Simulation summary

r2SCAN+D3(BJ) run on Pt₄S₃Se₃Te₂ (space group Cm) finished: formation energy = -0.42 eV/atom
r2SCAN run on Cr2Hf2C3 (space group C2/m) finished: formation energy = -0.59 eV/atom
r2SCAN+rVV10 run on NiSeBr (space group C2/m) finished: formation energy = -0.45 eV/atom
r2SCAN run on Ti₄InSn (space group P6̄m2) finished: formation energy = -0.29 eV/atom
PBEsol run on B2Al5P7 (space group R3m) finished: formation energy = -0.31 eV/atom
r2SCAN run on CeFe₂Al₃ (space group P6/mmm) (remark: not the ground state; doubtful) finished: formation energy = -0.26 eV/atom
MACE-MPA-0 (machine-learned potential) run on Ba₄Al₆O₁₂Te (space group I4̄3m) finished: formation energy = -3.10 eV/atom
MACE-MPA-0 (machine-learned potential) run on LaLu₂Ni₄Zn₂ (space group C2/m) finished: formation energy = -0.46 eV/atom
SevenNet-l3i5 (machine-learned potential) run on NiPd₃Ge₄ (space group Pm) finished: formation energy = -0.41 eV/atom
HSE06 run on Pt2Au (space group Fd-3m) finished: formation energy = 0.16 eV/atom
OFR2 run on LuNb₂Al₄ (space group I4/mmm) (remark: doubtful: it includes the strain energy of another functional's geometry) finished: formation energy = -0.43 eV/atom
LDA run on InAlTe₂ (space group Cm) (remark: doubtful: it includes the strain energy of another functional's geometry) finished: formation energy = -0.31 eV/atom
PET-MAD-S 1.6 (machine-learned potential) run on YScS (space group P4/nmm) finished: formation energy = -1.24 eV/atom
r2SCAN run on K2GeClBr5 (space group I4mm) finished: formation energy = -1.38 eV/atom
PET-OMAD-S (machine-learned potential) run on GeIn₂Te₄ (space group R3̄m) (remark: doubtful: it includes the strain energy of another functional's geometry) finished: formation energy = -0.20 eV/atom
PBEsol+D3(BJ) run on AuPTe₂ (space group Pm) (remark: doubtful: it includes the strain energy of another functional's geometry) finished: formation energy = 0.26 eV/atom